tungsten carbide (W2C) in P-31m, #162, interstitial cadmium diffusion / DFT (r2SCAN) / Bader charge on Cd at the saddle point: -0.08 e / local magnetic moment on Cd in the transition state: 0 μ_B / relaxation volume at the saddle point: 19.7 Å3 / minimum Cd-W distance at the transition state: 2.43 angstrom / minimum Cd-C distance at the transition state: 2.51 angstrom